Simulation summary

Within DFT (PBEsol), the (101) Nb4WSi3 surface in I4/mcm, tetragonal (4.5 Å film) is found to have an electron work function of 4.2 eV. A neutral aluminum-on-silver antisite (Al_Ag) (site 2 of 2) in Ag3ZnAl6 in P-3m1, trigonal (40-atom cell, from the pure elements) was studied in DFT (PBEsol), where its E_form equals 0.5 eV.